Calculated properties

Mg_Ga close to the interface of the a-SiO2/a-InGaZnO4 heterostructure, model no. 2, 3.9 angstroms inside the InGaZnO4 (amorphous) from interface 1 | hybrid DFT (HSE06) (remark: one site in one model; this method missed its lab check) | transition level above valence band of amorphous InGaZnO4 (+1/-1): 1.38 eV